{"formula": "Zn3BeS4(010)", "sg": "Pmn2_1, orthorhombic", "xc": "r2SCAN+rVV10", "E_surf [J m-2]": 0.65}
{"formula": "BiCuS", "sg": "Pnma, orthorhombic", "xc": "DFT-r2SCAN", "bulk modulus K [GPa]": 51}
{"formula": "Zr2Si3Se", "sg": "Cmcm, orthorhombic", "xc": "DFT-r2SCAN", "average volume per atom [Å³/atom]": 17.7}
{"formula": "BaLa2PdPt2", "sg": "P2_1/m, monoclinic", "xc": "r2SCAN+rVV10", "average volume per atom [Å³/atom]": 26.4}
{"formula": "AcVO4", "sg": "P2_1/c, monoclinic", "xc": "DFT-r2SCAN", "self-trapping energy EST of a hole [eV]": 0.49, "position of the hole polaron level relative to the valence band edge [eV]": 1.67}
{"formula": "K2MgP2S6", "sg": "P21/c", "xc": "r2SCAN+rVV10", "density [g cm⁻³]": 2.15, "ΔE vs. competing phases [meV atom⁻¹]": 13, "cohesive energy [eV per atom]": 3.68}
{"formula": "Er3Ru2GaGe2(010)", "sg": "Cmc2_1, orthorhombic", "xc": "RPBE", "non-dissociative N2 adsorption energy with the RPBE functional [eV]": -0.57}
{"formula": "Al4Ge3O12", "sg": "C2/m", "xc": "DFT-HSE06", "net magnetization [μB per atom]": 0.00}